Simulation summary

| crystal | space group | case | theory | remark | CBM effective mass [m₀] |
|---|---|---|---|---|---|
| LaBiAl2O6 | P4/mmm, tetragonal | - | PBEsol | doubtful | 0.46 |
| HfSSe | C2/m, monoclinic | two-dimensional structure, thickness 1 layer | PBE+D3(BJ) | - | 0.32 |
| LiAlO2 | P41212, tetragonal | - | LDA | - | 0.48 |
| SnGeS2 | Pmc21, orthorhombic | - | r2SCAN+rVV10 | doubtful | 0.34 |
| SnSi4GeC6 | Cm, monoclinic | - | GFN1-xTB (tight binding) | - | 0.45 |
| Al7P3Sb2As2 | P1 | - | PBE | doubtful | 0.33 |
| InB5N6 | Cm, monoclinic | - | PBEsol | - | 0.49 |
| MoSeTe | Cm | sheet, 1 layer | LDA | - | 0.59 |
| MgCdZnO3 | P3m1 | - | PBE | - | 0.19 |
| InGa2Al2AsP4 | Cm, monoclinic | - | WC | doubtful | 0.35 |
| BiSbSeTe2 | R3m, rhombohedral | - | r2SCAN+D3(BJ) | - | 0.10 |
| In2Al2GaAs5 | C2, monoclinic | - | PBE+D3(BJ) | - | 0.05 |
| ZrNCl | R-3m | sheet, 1 layer | vdW-DF-cx | - | 0.58 |
| MgCdCl2Br2 | Cm, monoclinic | - | RPBE+D3 | - | 0.41 |
| ScAlN2 | Cm, monoclinic | - | PBEsol | - | 1.12 |
| Cd5S2Se2Te | Imm2, orthorhombic | - | PBEsol | doubtful: the gap is so narrow that the bands may be inverted | 0.06 |
| Bi2Te2S | R3m | - | LDA | - | 0.11 |
| W2SSe3 | C2/m | - | GLLB-SC | doubtful | 0.52 |
| LuGe2NbO8 | I-4m2, tetragonal | - | r²SCAN | - | 2.13 |
| La2ScInO6 | P21/c, monoclinic | - | r2SCAN+rVV10 | doubtful | 1.37 |
| Sc2InAlN4 | C2/m, monoclinic | - | PBE | doubtful | 0.63 |
| ZrSSe | C2/m | - | GLLB-SC | - | 0.68 |
| TiSiO4 | C2 | - | PBE | doubtful | 6.35 |
| K2Ag2TiTe4 | P42/mcm, tetragonal | - | PBEsol | - | 1.31 |